Simulation summary

Crystal & Case & Theory & Remark & Calculated harmonic O-H stretch frequency [1/cm] & O–H bond distance [Å] & net Bader charge of H [e] \\
\hline
interstitial H in amorphous In-Ga-Zn oxide (In:Ga:Zn = 2:1:1) & charge -1, as a hydroxyl whose O is bonded to Zn at 2.13 Å, In at 2.26 Å, In at 2.31 Å, with the next O 1.58 Å from H & r2SCAN & a learned potential made the glass; this method's wavenumbers just missed their lab check & 2723 & 1.017 & 0.61 \\